DFT results

Crystal & Symmetry & Functional & Result \\
\hline
Au3 Ca4 Ga1 & #25 & r²SCAN & interband ε2 (3 eV) 6.5; interband ε2 (5 eV) 4.8 \\
Ir3 Mg1 Si7 & #167 & r²SCAN & interband ε2 (3 eV) 16; interband ε2 (5 eV) 17 \\
Ca3 Cu2 Mg7 & #166 & r²SCAN & interband ε2 (3 eV) 4.3; interband ε2 (5 eV) 2.6 \\
Hf1 Nb3 V8 & #156 & r²SCAN & interband ε2 (0.5 eV) 87; interband ε2 (0.75 eV) 59; interband ε2 (1 eV) 52; interband ε2 (1.25 eV) 43; interband ε2 (1.5 eV) 43; interband ε2 (2 eV) 37 \\
Al7 Ca2 Ga1 & #99 & r²SCAN & interband ε2 (3 eV) 27; interband ε2 (5 eV) 4.2 \\
Ca2Pd4SnSi3 & P-4m2 & r²SCAN & interband ε2 (3 eV) 4.1; interband ε2 (5 eV) 6.8 \\
Cs1 Cu1 S2 Te1 Zr1 & #63 & r2SCAN+rVV10 & interband ε2 (3 eV) 4.5; interband ε2 (5 eV) 5.5 \\
As2 Ca1 La1 Rh2 & #44 & r²SCAN & interband ε2 (0.5 eV) 49; interband ε2 (0.75 eV) 25; interband ε2 (1 eV) 30; interband ε2 (1.25 eV) 21; interband ε2 (1.5 eV) 21; interband ε2 (2 eV) 17 \\
Mn1 Zr3 & #123 & r²SCAN & interband ε2 (0.5 eV) 83; interband ε2 (0.75 eV) 55; interband ε2 (1 eV) 53; interband ε2 (1.25 eV) 42; interband ε2 (1.5 eV) 30; interband ε2 (2 eV) 17 \\
Co1 Ti1 Zr1 & #11 & r²SCAN & interband ε2 (3 eV) 19; interband ε2 (5 eV) 9.7 \\
Ag2 Ga7 & #162 & r²SCAN & interband ε2 (3 eV) 10; interband ε2 (5 eV) 2.3 \\
Rh1 Se6 Ti2 & #12 & r2SCAN+rVV10 & interband ε2 (3 eV) 11; interband ε2 (5 eV) 6.8 \\